Task: estimate the r2SCAN molecular dynamics result for one impact of a neutral 4 eV Xe atom on bare Pt(111) (incident at 45° from the normal, on a line that passes 0.94 Å from Pt at the top and 1.90 Å from Pt at the top, slab at 0 K) (remark: not checked against measurements; the total energy wasn't well conserved; the error in the total energy is over a tenth of the energy lost; one trajectory, not a mean).
Answer: final kinetic energy of the scattered Xe atom 2.49 eV and energy ratio E_1/E_0 of the scattered Xe projectile 62.2 %